DFT results

YRu4P2(001) slab in P4_2/mnm, d_slab = 9.4 Å
functional: hybrid DFT (HSE06)
DOS within ~0.2 eV of EF: 0.690 states/eV per atom

HfCu2In, (110) film, about 9 Å thick, with Au for the outermost Cu
functional: hybrid DFT (HSE06)
DOS within ~0.2 eV of EF: 0.411 states/eV per atom

RhPtPd4, (001) slab, thickness ≈ 13 Å, indices referred to the ordered cell, Ni substituted for the outermost Pd
functional: hybrid DFT (HSE06)
DOS within ~0.2 eV of EF: 0.489 states/eV per atom
spin polarisation of the electronic states near the Fermi level: -58.93 %
max. atomic spin moment ms: 1.698 μB

MgZrNi2 in Fm-3m, (110) surface, 6.6 Å film
functional: DFT (r2SCAN)
DOS within ~0.2 eV of EF: 0.679 states/eV per atom

Cr2Hf2C3 in C2/m
functional: HSE03
DOS within ~0.2 eV of EF: 0.471 states/eV per atom

Mn3Co3Si2 in R3m, (11-20) surface, 5.9 Å film
functional: DFT (r2SCAN)
DOS within ~0.2 eV of EF: 0.370 states/eV per atom
spin polarisation of the electronic states near the Fermi level: 22.86 %
max. atomic spin moment ms: 3.932 μB

Ta2V2C3 in C2/m
functional: DFT (PBEsol)
DOS within ~0.2 eV of EF: 0.517 states/eV per atom
G_Hill: 145.4 GPa
Hill Young's modulus EH: 365.9 GPa
polycrystalline Poisson's ratio ν (Hill average): 0.258
longitudinal wave speed cL in a polycrystal: 6.462 km s⁻¹
polycrystalline shear wave velocity: 3.689 km s⁻¹

ZrTiTe3 in P2_1/m
functional: DFT (r2SCAN)
DOS within ~0.2 eV of EF: 0.478 states/eV per atom